Computed values

S-site Ge (GeS) in chalcopyrite CuGaS2 (1/16 substitution) was studied in r2SCAN+rVV10 (remark: doubtful), where its net spin moment of the cell equals 0.222 μB and its largest spin moment on one atom equals 0.053 μB.
a Sc2SbSe(100) slab [Pnma, #62] (16.9 Å thin film) was studied in hybrid DFT (HSE06), where its theoretical band gap equals 0.0 eV.
Ta substituting for Zr (12-fold site) in Zr5Te4 [I4/m] (10% Ta) was studied in r2SCAN-L, where its density of states within about 0.4 eV of the Fermi level equals 0.581 states/eV per atom.
Within DFT (PBEsol), the (100) surface of YNbSn [P4/nmm] (6.2 Å film) (remark: doubtful) is found to have a density of states within about 0.2 eV of the Fermi level of 1.196 states/eV per atom.
Within AM05, a Hf2CBi(11-20) slab [P63/mmc, #194] (6.8 Å thin film) (remark: doubtful) is found to have a density of states within about 0.2 eV of the Fermi level of 0.573 states/eV per atom.
The (101) surface of IrNiSn4 [P4/mmm] (10.9 Å film) was studied in vdW-DF-C09, where its density of states within about 0.2 eV of the Fermi level equals 0.333 states/eV per atom.
Hf3PdNi2Al3 [P-62m, #189] was studied in r2SCAN+SOC, where its density of states within about 0.4 eV of the Fermi level equals 0.410 states/eV per atom.
Within DFT (r2SCAN), a neutral missing Ti atom (VTi) (site 1 of 2) in SrPbTi2O6 [P-1, #2] (40-atom supercell) (remark: doubtful) is found to have a net spin moment of the cell of 2 μB.
LiMgPtSb [F-43m, #216] was studied in rVV10, where its density of states within about 0.4 eV of the Fermi level equals 0.169 states/eV per atom.
Within HSEsol, Co-site Au (AuCo) in Co2ZrSi2 [I4/mmm, #139] (1/10 substitution) is found to have a density of states within about 0.4 eV of the Fermi level of 0.325 states/eV per atom.
Within hybrid DFT (HSE06), ordered Cd0.75Zn0.25S0.25Te0.25Se0.5 [Amm2, #38] is found to have a volume of 28 Å³/atom.
Mn-site In (InMn) (12-fold site) in antiperovskite Mn4N (1/32 substitution) was studied in DFT-LDA (remark: doubtful: it includes the strain energy of another functional's geometry), where its substitution energy equals -2.1 eV.
an Au5Ag6Ga(001) slab [Immm, #71] (11.9 Å thin film) was studied in r2SCAN+SOC, where its density of states within about 0.2 eV of the Fermi level equals 0.301 states/eV per atom.
Se-site Sb (SbSe) (site 6 of 7) in ordered TiPtS0.5Se3.5 [P3m1, #156] (1/21 substitution) was studied in r2SCAN+D3(BJ), where its density of states within about 0.4 eV of the Fermi level equals 0.292 states/eV per atom.
Within vdW-DF3-opt1, a Ba2PdGe(11-20) slab [R3m, #160] (6.7 Å thin film) is found to have a work function of 2.8 eV.
Si-site P (PSi) (site 5 of 7) in Si7C [Pm, #6] (with 7.14% phosphorus) was studied in GFN1-xTB (tight binding), where its density of states within about 0.4 eV of the Fermi level equals 0.285 states/eV per atom.
A 2D slab of TlCuSe [P4/nmm, #129] (1-layer slab) was studied in MS0, where its electron affinity equals 2.4 eV.
Within hybrid DFT (HSE06), NbV2Ir5 [Amm2, #38] is found to have a theoretical band gap of 0.0 eV.
Within hybrid DFT (HSE06), NiAsS [P213] is found to have a density of states within about 0.4 eV of the Fermi level of 0.398 states/eV per atom.
Within SevenNet-0 (machine-learned potential), Pd2AgZn6 [P-62m, #189] is found to have a bulk modulus of 91 GPa.
The (010) surface of Zr3S [Cmcm] (5.0 Å film) was studied in DFT (r2SCAN), where its mean distance to the nearest neighbour equals 2.667 Å, its distance between the film's outermost nuclei equals 3.527 Å and its shortest distance between two atoms equals 2.602 Å.
In3GaAl3P7 [Imm2, #44] was studied in GW (G0W0@r2SCAN), where its theoretical widest gap near the Fermi level equals 2.056 eV and its theoretical gap between filled and empty levels equals 2.056 eV.
Within hybrid DFT (HSE06), In-site Zn (ZnIn) (next to 1 In and 3 S) in ordered In0.5Ga0.5S0.25Se0.75 [P3m1, #156] (1/8 substitution) is found to have a theoretical widest gap near the Fermi level of 1.210 eV and a theoretical gap between filled and empty levels of 0.000 eV.
Within DD-PBE0, a neutral missing N atom (VN) (site 6 of 8) in ordered In0.75Ga0.125Al0.125N [Pm, #6] (32-atom supercell) (remark: doubtful: the step to a band edge, which was taken from another method's bands, may not hold here) is found to have a theoretical gap between filled and empty levels of 0.000 eV.
Within DFT (PBEsol), Gd substituting for V in V [Im-3m] (1 in 32) is found to have a substitution energy of 2.1 eV.
Within hybrid DFT (HSE06), a Co3Al4(10-11) slab [R-3m, #166] (6.8 Å thin film) (remark: doubtful) is found to have a work function of 4.0 eV.
Within r2SCAN+SOC, the (100) surface of Ti2Mo3Si4 [P21/c] (12.3 Å film) (remark: doubtful: it includes the strain energy of another functional's geometry) is found to have a surface energy of 1.9 J/m2.
Within DFT (PBEsol), Zr2Pt2GaAl [P-6m2] is found to have a density of states within about 0.4 eV of the Fermi level of 0.604 states/eV per atom.
Within DFT (PBEsol), a Ti(11-20) slab [R-3m, #166] (5.8 Å thin film) is found to have a work function of 3.3 eV. In the lab, Ti (P63/mmc) shows a work function of 4.3 eV (approximate value).
LaHfAu2Ga2 [Amm2, #38] was studied in r2SCAN+SOC, where its density of states within about 0.4 eV of the Fermi level equals 0.584 states/eV per atom.
an Al2Si2O7(010) slab [C2/m, #12] (12.2 Å thin film) was studied in DFT (PBEsol), where its electron affinity equals 3.0 eV.
Within SevenNet-0 (machine-learned potential), Zr2MoB6 [P6/mmm, #191] is found to have a volume of 10 Å³/atom.